1. stepwise complex formation equilibrium [TaCl5(H2O)] + Cl⁻ ⇌ [TaCl6]⁻ + H2O in aqueous medium: r²SCAN-D4/SMD//B3LYP-D4 with no outer waters (remark: the same calculation in ωB97M-V/SMD missed its lab check; the method's mean absolute error on like measurements is 8.8 log units) decadic logarithm of the complexation constant at 25 °C 11.5
2. reaction [Ga(H2PO4)(H2O)5]²⁺ + H2PO4⁻ ⇌ [Ga(H2PO4)2(H2O)4]⁺ + H2O in aqueous solution, ligand, in any protonation state: phosphate: PBE0-D3(BJ)/SMD//B3LYP-D4 with no outer waters (remark: the same calculation in ωB97M-V/SMD missed its lab check; the method's mean absolute error on like measurements is 8.8 log units) decadic logarithm of the complexation constant at 25 °C 10.8
3. the aqueous equilibrium [Cu(C2O4)(H2O)4] + C2O4²⁻ ⇌ [Cu(C2O4)2(H2O)]²⁻ + 3 H2O, ligand, in any protonation state: oxalate: PBE0-D3(BJ)/SMD//B3LYP-D4 with no outer waters (remark: the same calculation in ωB97M-V/SMD missed its lab check; the method's mean absolute error on like measurements is 8.8 log units) decadic logarithm of the complexation constant at 25 °C 14.7
4. stepwise complex formation equilibrium [TeF4(H2O)] + F⁻ ⇌ [TeF5]⁻ + H2O in aqueous medium: ωB97M-V/SMD//B3LYP-D4 with no outer waters (remark: this method missed its lab check; the method's mean absolute error on like measurements is 8.1 log units) decadic logarithm of the complexation constant at 25 °C 20.5, ΔG°_rxn(25 °C) -116.7 kJ mol⁻¹
5. aqueous ligand exchange [InCl(H2O)5]²⁺ + Cl⁻ → [InCl2(H2O)4]⁺ + H2O: PBE0-D3(BJ)/SMD//B3LYP-D4 with 12 explicit outer waters (remark: the same calculation in ωB97M-V/SMD missed its lab check; the method's mean absolute error on like measurements is 2.2 log units) decadic logarithm of the complexation constant at 25 °C 5.4
6. the aqueous equilibrium [RuF(H2O)5]²⁺ + F⁻ ⇌ [RuF2(H2O)4]⁺ + H2O: PBE0-D3(BJ)/SMD//B3LYP-D4 with no outer waters (remark: the same calculation in ωB97M-V/SMD missed its lab check; the method's mean absolute error on like measurements is 8.8 log units) decadic logarithm of the complexation constant at 25 °C 18.4
7. aqueous equilibrium [PbCl3]⁻ + Cl⁻ + H2O ⇌ [PbCl4(H2O)]²⁻: PBE0-D3(BJ)/SMD//B3LYP-D4 with no outer waters (remark: the same calculation in ωB97M-V/SMD missed its lab check; the method's mean absolute error on like measurements is 8.8 log units) decadic logarithm of the complexation constant at 25 °C -5.0
8. reaction [Fe(H2O)6]³⁺ + CO3²⁻ ⇌ [Fe(HCO3)(OH)(H2O)4]⁺ + H2O in aqueous solution, ligand, in any protonation state: carbonate: r²SCAN-D4/SMD//B3LYP-D4 with no outer waters (remark: the same calculation in ωB97M-V/SMD missed its lab check; the method's mean absolute error on like measurements is 8.8 log units) decadic logarithm of the complexation constant at 25 °C 36.8
9. the aqueous equilibrium [Bi(H2O)8]³⁺ + C2H7NO ⇌ [Bi(C2H8NO)(OH)(H2O)5]³⁺ + 2 H2O, ligand, in any protonation state: ethanolamine: ωB97M-V/SMD//B3LYP-D4 with 12 explicit outer waters plus a DLPNO-CCSD(T) correction found without them (remark: the same calculation in ωB97M-V/SMD missed its lab check; the method's mean absolute error on like measurements is 2.3 log units) decadic logarithm of the complexation constant at 25 °C 6.9
10. [CuF2(H2O)4](aq) + F⁻(aq) ⇌ [CuF3(H2O)]⁻(aq) + 3 H2O: PBE0-D3(BJ)/SMD//B3LYP-D4 with no outer waters (remark: the same calculation in ωB97M-V/SMD missed its lab check; the method's mean absolute error on like measurements is 8.8 log units) decadic logarithm of the complexation constant at 25 °C 12.3
11. complexation equilibrium [Sn(NH3)4]²⁺ + NH3 ⇄ [Sn(NH3)5]²⁺ in water: ωB97M-V/SMD//B3LYP-D4 with 12 explicit outer waters plus a DLPNO-CCSD(T) correction found without them (remark: the same calculation in ωB97M-V/SMD missed its lab check; the method's mean absolute error on like measurements is 2.3 log units) decadic logarithm of the complexation constant at 25 °C 0.1
12. [Ag(H2O)5]⁺(aq) + C3H4N2(aq) ⇌ [Ag(C3H4N2)(H2O)2]⁺(aq) + 3 H2O, ligand, in any protonation state: imidazole: r²SCAN-D4/SMD//B3LYP-D4 with no outer waters (remark: the same calculation in ωB97M-V/SMD missed its lab check; the method's mean absolute error on like measurements is 8.8 log units; a structure keeps a stray imaginary mode) decadic logarithm of the complexation constant at 25 °C 6.2
13. [Al(H2O)6]³⁺ + C6H12NO4⁻ ⇌ [Al(C6H13NO4)(OH)(H2O)4]²⁺ + H2O in water, ligand, in any protonation state: bicinate: ωB97M-V/SMD//B3LYP-D4 with no outer waters (remark: this method missed its lab check; the method's mean absolute error on like measurements is 8.1 log units) decadic logarithm of the complexation constant at 25 °C 19.9, ΔG°_rxn(25 °C) -113.8 kJ mol⁻¹
14. aqueous-phase ligand exchange [Ca(H2O)8]²⁺ + C3H2O4²⁻ → [Ca(C3H2O4)(H2O)7] + H2O, ligand, in any protonation state: malonate: ωB97M-V/SMD//B3LYP-D4 with 12 explicit outer waters (remark: this method missed its lab check; the method's mean absolute error on like measurements is 1.8 log units) decadic logarithm of the complexation constant at 25 °C 3.4, ΔG°_rxn(25 °C) -19.5 kJ mol⁻¹
15. conversion of [Cu(C2H4NO2)(H2O)] to [Cu(C2H4NO2)2]⁻ in water by uptake of one C2H4NO2⁻ anion and loss of H2O, ligand, in any protonation state: glycinate: ωB97M-V/SMD//B3LYP-D4 with 12 explicit outer waters (remark: this method missed its lab check; the method's mean absolute error on like measurements is 1.8 log units) decadic logarithm of the complexation constant at 25 °C 5.1, ΔG°_rxn(25 °C) -29.1 kJ mol⁻¹
16. the aqueous equilibrium [In(H2O)6]³⁺ + H2PO2⁻ ⇌ [In(H2PO2)(H2O)5]²⁺ + H2O, ligand, in any protonation state: hypophosphite: PBE0-D3(BJ)/SMD//B3LYP-D4 with no outer waters (remark: the same calculation in ωB97M-V/SMD missed its lab check; the method's mean absolute error on like measurements is 8.8 log units) decadic logarithm of the complexation constant at 25 °C 11.8
17. the aqueous equilibrium [Au(H2O)2]⁺ + C2H3O2⁻ ⇌ [Au(C2H3O2)(H2O)] + H2O, ligand, in any protonation state: acetate: PBE0-D3(BJ)/SMD//B3LYP-D4 with 12 explicit outer waters (remark: the same calculation in ωB97M-V/SMD missed its lab check; the method's mean absolute error on like measurements is 2.2 log units) decadic logarithm of the complexation constant at 25 °C 3.5
18. aqueous complexation of [In(H2O)6]³⁺ with the dianion C6H4O2²⁻ yielding [In(C6H4O2)(H2O)4]⁺ plus 2 H2O, ligand, in any protonation state: catecholate: ωB97M-V/SMD//B3LYP-D4 with no outer waters (remark: this method missed its lab check; the method's mean absolute error on like measurements is 8.1 log units) decadic logarithm of the complexation constant at 25 °C 38.8, ΔG°_rxn(25 °C) -221.2 kJ mol⁻¹
19. reaction [In(H2O)6]³⁺ + SO4²⁻ ⇌ [In(SO4)(H2O)5]⁺ + H2O in aqueous solution, ligand, in any protonation state: sulfate: r²SCAN-D4/SMD//B3LYP-D4 with 12 explicit outer waters (remark: the same calculation in ωB97M-V/SMD missed its lab check; the method's mean absolute error on like measurements is 1.9 log units) decadic logarithm of the complexation constant at 25 °C 7.6
20. complex formation step C5H5N + [Ga(H2O)6]³⁺ ⇌ [Ga(C5H5N)(H2O)5]³⁺ + H2O in aqueous medium, ligand, in any protonation state: pyridine: r²SCAN-D4/SMD//B3LYP-D4 with 12 explicit outer waters (remark: the same calculation in ωB97M-V/SMD missed its lab check; the method's mean absolute error on like measurements is 1.9 log units) decadic logarithm of the complexation constant at 25 °C 3.6
21. displacement of H2O from [MnF3(H2O)3]⁻ by F⁻ to form [MnF4(H2O)2]²⁻ in water: ωB97M-V/SMD//B3LYP-D4 with 12 explicit outer waters (remark: this method missed its lab check; the method's mean absolute error on like measurements is 1.8 log units) decadic logarithm of the complexation constant at 25 °C -0.5, ΔG°_rxn(25 °C) 2.6 kJ mol⁻¹
22. aqueous complexation of [Bi(H2O)8]³⁺ with the dianion SO4²⁻ yielding [Bi(SO4)(H2O)6]⁺ plus 2 H2O, ligand, in any protonation state: sulfate: PBE0-D3(BJ)/SMD//B3LYP-D4 with 12 explicit outer waters (remark: the same calculation in ωB97M-V/SMD missed its lab check; the method's mean absolute error on like measurements is 2.2 log units) decadic logarithm of the complexation constant at 25 °C 8.3
23. reaction [Cu(H2O)6]²⁺ + C2F3O2⁻ ⇌ [Cu(C2F3O2)(H2O)5]⁺ + H2O in aqueous solution, ligand, in any protonation state: trifluoroacetate: r²SCAN-D4/SMD//B3LYP-D4 with 12 explicit outer waters (remark: the same calculation in ωB97M-V/SMD missed its lab check; the method's mean absolute error on like measurements is 1.9 log units) decadic logarithm of the complexation constant at 25 °C 3.2
24. complex formation step NH3 + [Cr(NH3)2(H2O)4]³⁺ ⇌ [Cr(NH3)3(H2O)3]³⁺ + H2O in aqueous medium: r²SCAN-D4/SMD//B3LYP-D4 with 12 explicit outer waters (remark: the same calculation in ωB97M-V/SMD missed its lab check; the method's mean absolute error on like measurements is 1.9 log units) decadic logarithm of the complexation constant at 25 °C 1.5
25. reaction [Co(H2O)6]²⁺ + C3H3N2⁻ ⇌ [Co(C3H4N2)(OH)(H2O)4]⁺ + H2O in aqueous solution, ligand, in any protonation state: pyrazole: ωB97M-V/SMD//B3LYP-D4 with no outer waters (remark: this method missed its lab check; the method's mean absolute error on like measurements is 8.1 log units) decadic logarithm of the complexation constant at 25 °C 12.6, ΔG°_rxn(25 °C) -71.6 kJ mol⁻¹
26. the aqueous equilibrium [Ir(NH3)(H2O)5]³⁺ + NH3 ⇌ [Ir(NH3)2(H2O)4]³⁺ + H2O: DLPNO-CCSD(T)/CBS//B3LYP-D4 plus ωB97M-V/SMD solvation with no outer waters (remark: the same calculation in ωB97M-V/SMD missed its lab check; the method's mean absolute error on like measurements is 9.5 log units) decadic logarithm of the complexation constant at 25 °C 15.8
27. the aqueous equilibrium [Fe(H2O)6]³⁺ + NO2⁻ ⇌ [Fe(NO2)(H2O)5]²⁺ + H2O, ligand, in any protonation state: nitrite: r²SCAN-D4/SMD//B3LYP-D4 with no outer waters (remark: the same calculation in ωB97M-V/SMD missed its lab check; the method's mean absolute error on like measurements is 8.8 log units) decadic logarithm of the complexation constant at 25 °C 11.0
28. reaction [Ni(CH2N5)(H2O)5]⁺ + CH2N5⁻ ⇌ [Ni(CH2N5)2(H2O)4] + H2O in water, ligand, in any protonation state: 5-aminotetrazolate: ωB97M-V/SMD//B3LYP-D4 with no outer waters (remark: this method missed its lab check; the method's mean absolute error on like measurements is 8.1 log units) decadic logarithm of the complexation constant at 25 °C 5.9, ΔG°_rxn(25 °C) -33.5 kJ mol⁻¹
29. aqueous equilibrium [Sc(H2O)7]³⁺ + Cl⁻ ⇌ [ScCl(H2O)7]²⁺: ωB97M-V/SMD//B3LYP-D4 with 12 explicit outer waters (remark: this method missed its lab check; the method's mean absolute error on like measurements is 1.8 log units) decadic logarithm of the complexation constant at 25 °C -3.7, ΔG°_rxn(25 °C) 21.0 kJ mol⁻¹
30. complex formation step NH3 + [Fe(NH3)5(H2O)]³⁺ ⇌ [Fe(NH3)6]³⁺ + H2O in aqueous medium: PBE0-D3(BJ)/SMD//B3LYP-D4 with no outer waters (remark: the same calculation in ωB97M-V/SMD missed its lab check; the method's mean absolute error on like measurements is 8.8 log units) decadic logarithm of the complexation constant at 25 °C 7.1
31. the aqueous equilibrium [Cu(H2O)4]⁺ + C10H12N2O8⁴⁻ ⇌ [Cu(C10H12N2O8)(H2O)]³⁻ + 3 H2O, ligand, in any protonation state: ethylenediaminetetraacetate: r²SCAN-D4/SMD//B3LYP-D4 with 12 explicit outer waters (remark: the same calculation in ωB97M-V/SMD missed its lab check; the method's mean absolute error on like measurements is 1.9 log units) decadic logarithm of the complexation constant at 25 °C 20.4
32. [Al(H2O)6]³⁺(aq) + C6H4NO2⁻(aq) ⇌ [Al(C6H4NO2)(H2O)4]²⁺(aq) + 2 H2O, ligand, in any protonation state: picolinate: r²SCAN-D4/SMD//B3LYP-D4 with 12 explicit outer waters (remark: the same calculation in ωB97M-V/SMD missed its lab check; the method's mean absolute error on like measurements is 1.9 log units) decadic logarithm of the complexation constant at 25 °C 6.5